Computed values

We ran HSE06 on RbYMgF$_6$ in F$\bar{4}$3m and found that its theoretical least direct gap is 9.35 eV.